Task: estimate the r2SCAN meta-GGA result for Gd2Pt5Si2 (P4/mmm).
Answer: net magnetic moment 1.58 μB/atom

Task: estimate the DFT-LDA result for VB2F8 (C2/m).
Answer: net magnetic moment 0.27 μB/atom